Simulation summary

Be2P2O7 (C2) by r2SCAN+rVV10 → calculated density 2.49 g cm⁻³, energy above the convex hull of competing phases 9 meV/atom, cohesion energy 5.82 eV per atom
radium iron ruthenium oxide (Ra2FeRuO6) (P-6m2) by r2SCAN+U → magnetization M 0.00 μB per atom
lanthanum copper selenide (LaCu3Se3) (R-3) by r2SCANh → mean atomic volume 21.3 Å³/atom
magnesium tin fluoride (MgSnF6) (R-3) by DFT (PBE) → mean atomic volume 15.0 Å³/atom
Tl2Ba3O5Br2 (I4/mmm) by r2SCAN meta-GGA → magnetization M 0.00 μB per atom
KY(SO4)2 (R-3) by HSE06 hybrid DFT → formation energy per atom -2.18 eV per atom
Ba2N (R-3m) by vdW-DF3-opt2 → magnetization M 0.00 μB per atom
half-Heusler HfNiSn by r2SCAN meta-GGA → formation energy per atom -0.68 eV per atom
NaMnF3 (I4/mcm) by r2SCAN+U → maximum local magnetic moment 4.20 μ_B, saturation magnetic polarisation J_s 0.00 T, E(lowest non-FM order) − E(FM) -30 meV per magnetic atom
mercury cadmium iodide (HgCd2I6) (F222) by DFT (PBE) → formation energy per atom -0.51 eV per atom
Ba-Pb compound Ba2Pb (Fm-3m) by DFT (PBE) → mean atomic volume 51.6 Å³/atom
Sb2O3 (Pmn2_1) by DFT (PBE) → calculated density 4.62 g cm⁻³, energy above the convex hull of competing phases 5 meV/atom, cohesion energy 4.23 eV per atom [measured: Sb2O3 (phase not stated): density = 5.7 g/cm³ (powder, relative density of pigment), cohesive energy = 4.0547 eV per atom (0 K)]